DFT results

Calculations on Sm3MnAlS7 (P63) with DFT-r2SCAN yield an enthalpy of formation of -2.0 eV per atom.